PBEsol ΔSCF on HSE06 geometries run on HfO2/SiO2/Si0.75Ge0.25(001) (channel strained to Si), Si atom (bonded to 1 H at 1.48 Å, 2 Si at 2.35 Å and 1 Ge at 2.39 Å; bonded to the added H; 1.6 Å into the Si0.75Ge0.25 from the Si0.75Ge0.25/SiO2 interface at the channel's upper face) at a Si vacancy with added 2 H (charge -1; spin moment 1 μB; 2.5 Å into the Si0.75Ge0.25 from the Si0.75Ge0.25/SiO2 interface at the channel's upper face) in a stack (remark: atoms' shifts narrowly missed their lab check; one small model of the interface; the alloy is an ordered stand-in; the frozen core made Si's shifts 12% too large in test molecules) finished: Si 2p ΔBE, initial-state part (with defect minus without, same atom) = -0.54 eV, screening part of the defect-induced Si 2p core-level shift (same atom, with vs. without the defect) = 0.19 eV
PBEsol ΔSCF on HSE06 geometries run on fully strained Si0.5Ge0.5 on Si(001), Si atom (bonded to 3 Si at 2.35 to 2.39 Å; 2.1 Å from the defect's centre; 0.7 Å into the Si0.5Ge0.5 from the interface) at a Si vacancy (charge -1; spin moment 1 μB; 2.1 Å into the Si0.5Ge0.5 from the interface) in a stack (remark: atoms' shifts narrowly missed their lab check; one small model of the interface; the frozen core made Si's shifts 12% too large in test molecules) finished: Si 2p ΔBE, initial-state part (with defect minus without, same atom) = -0.29 eV